Simulation summary

We ran r2SCAN+D3(BJ) on GeO2 (P6_222, hexagonal) (constrained to the TiO2 lattice) and found that its conduction-band effective mass is 0.30 m0.

When TiO2(B) (+1.5% strain applied along the [010] axis) is calculated with vdW-DF-cx, the conduction-band effective mass is 2.19 m0. Experimentally, unstrained TiO2 (anatase, I41/amd) has an electron mass of 1 m_e (approximate).

We ran GGA-PBE on ZnSiN2 (P3m1, trigonal) and found that its conduction-band effective mass is 0.24 m0.

When ordered Ga0.75Al0.25As (Pmm2, orthorhombic) (biaxially strained by -2% in the (100) plane) is calculated with GGA-PBE, the conduction-band effective mass is 0.05 m0.